Calculated properties

Crystal, Symmetry, System, Theory, Remark, Result, measured
trigonal MoRuIrO₆, "P3m1, #156", (0001) plane strained biaxially by +0.5%, revTPSS, -, calculated E_g 0.00 eV, -
rhombohedral MgBi₂HfO₆, "R3, #146", -, hybrid DFT (HSE06), -, calculated E_g 4.38 eV, -
tetragonal MgSnO₂, "I4mm, #107", -, HSE06+D3, -, mean atomic volume 16.7 A^3/atom, -
Pb2HgSn2S5, R-3m, -, hybrid DFT (HSE06), -, electron band mass 0.19 m0, -
orthorhombic Ca₂SnO₄, "Pbam, #55", external pressure of 6 GPa, DFT (r2SCAN), without LO-TO splitting, maximum zone-center phonon frequency (no LO-TO splitting) 646 cm⁻¹, -
MgCu2GeSeTe3, Cm, on the lattice of MgCu2SiSeTe3, PET-MAD-S 1.6+D3(BJ) (machine-learned potential), -, lowest optical-branch frequency at the BZ center (negative for an imaginary mode) 48.03 cm⁻¹, -
orthorhombic InAsS₃, "Cmc2₁, #36", -, r2SCAN+D3(BJ), without LO-TO splitting, maximum zone-center phonon frequency (no LO-TO splitting) 346 cm⁻¹, -
orthorhombic VRh, "Cmmm, #65", -, DFT-PBEsol, -, bulk resistivity at room temperature 22.5 μΩ·cm, -
Ta2Si, I4/mcm, -1.2% uniaxial strain along [100], HISS, -, lowest optical-branch frequency at the BZ center (negative for an imaginary mode) 102.1 cm⁻¹, -
Y6AlGaN2, Fm-3m, -, r2SCAN+rVV10, -, ΔE_f -1.17 eV atom⁻¹, -
Be2CdZnTe4, P3m1, -, PBEsol+U, -, elastic Debye temperature θ_D 233.8 K, -
monoclinic MgCdHgTe₃, "Cm, #8", -, HLE16, -, hole eff. mass (directional harmonic avg.) 0.380 m0, -
tetragonal Ti₃Cu₂Zn, "P4/mmm, #123", -, PET-OMat-S (machine-learned potential), -, lowest optical-branch frequency at the BZ center (negative for an imaginary mode) 100.9 cm⁻¹, -
SnSi3Ge4, P3m1, -, GFN1-xTB (tight binding), -, electronic density of states near the Fermi level (within about 0.2 eV) 0.089 states/eV per atom, -
orthorhombic Mn₂WSi, "Ama2, #40", -, MACE-MPA-0 (machine-learned potential), -, polycrystalline shear modulus in the Voigt-Reuss-Hill approximation 109.2 GPa; VRH-averaged elastic modulus E 277.9 GPa; maximum zone-centre vibrational frequency of the computational cell 348.2 cm⁻¹; ΔH_mix relative to Mn₃Si (Pm-3n) and W₃Si (Pm-3n) 15.21 meV per atom; Poisson's ratio (Hill) 0.272; polycrystalline longitudinal elastic wave velocity v_l 5.709 km s⁻¹, -
Sr2ScSbO6, I4/m, -, DFT-PBEsol, -, static ε_r 22.3, Sr2ScSbO6 (tetragonal): static permittivity = 12.5 (at 1 MHz)
orthorhombic SrAgSn, "Imm2, #44", -, DFT (r2SCAN), -, electron-phonon interaction constant lambda 0.349; 300 K electron mean free path 12.99 nm, -
orthorhombic Si₃C, "Pmn2₁, #31", (100) plane strained biaxially by -0.5%, DFT-PBEsol, -, mean atomic volume 14.5 A^3/atom, -
orthorhombic Au₃Ag₂, "Immm, #71", -, DFT-PBEsol, without LO-TO splitting, maximum zone-center phonon frequency (no LO-TO splitting) 156 cm⁻¹, -
orthorhombic LaBr₂Cl, "Cmcm, #63", -, SevenNet-l3i5 (machine-learned potential), doubtful: it relaxed to a cell whose proportions differ from the given one's by over 8%, maximum zone-centre vibrational frequency of the computational cell 218.5 cm⁻¹, -
TiRh3In2, P4/mmm, -, hybrid DFT (HSE06), doubtful: it includes the strain energy of another functional's geometry, ΔE_f -0.82 eV atom⁻¹, -
rhombohedral Pb₄CdSTe₄, "R-3m, #166", (0001) plane strained biaxially by +0.8%, DFT (r2SCAN), without LO-TO splitting, maximum zone-center phonon frequency (no LO-TO splitting) 186 cm⁻¹, -
tetragonal Ti₃HfCN₃, "I4mm, #107", -, vdW-DF, -, electronic density of states near the Fermi level (within about 0.2 eV) 0.362 states/eV per atom, -
MnCuPtAu, Pmmm, -, PET-OMat-S (machine-learned potential), -, mean atomic volume 14.9 A^3/atom, -
rhombohedral NbSe₂H, "R3m, #160", -, SOGGA, doubtful: it includes the strain energy of another functional's geometry, ΔE_f -0.84 eV atom⁻¹, -
trigonal NbMoSe₃Te, "P3m1, #156", (0001) plane strained biaxially by -2%, r2SCAN+D3(BJ), -, lowest optical-branch frequency at the BZ center (negative for an imaginary mode) 24.33 cm⁻¹, -
rhombohedral Mg₄HgSTe₄, "R3m, #160", -, rVV10, -, calculated E_g 0.57 eV, -
Ca2Ni3Sn, R-3m, -, DFT-PBEsol, -, product of resistivity and electron mean free path in the ab plane 18.43 10⁻¹⁶ Ω m²; (ρλ)_c 8.125 10⁻¹⁶ Ω m²; Poisson's ratio (Hill) 0.315; polycrystalline longitudinal elastic wave velocity v_l 4.842 km s⁻¹; polycrystalline transverse sound velocity 2.516 km s⁻¹; elastic Debye temperature θ_D 324.9 K, -
trigonal BeHg₂Te₃, "P3m1, #156", -, DFT (r2SCAN), without LO-TO splitting, maximum zone-center phonon frequency (no LO-TO splitting) 458 cm⁻¹, -
trigonal VBr₂, "P-3m1, #164", -, HSE06+D3(BJ), -, magnetic moment 1.00 μB/atom, -
hexagonal Sc₃C, "P6₃/mcm, #193", -, MS-B86bl, doubtful: it includes the strain energy of another functional's geometry, ΔE_f -0.25 eV atom⁻¹, -
tetragonal Cd₃SnSe₄, "I-42m, #121", -, HSEsol, without LO-TO splitting, maximum zone-center phonon frequency (no LO-TO splitting) 181 cm⁻¹, -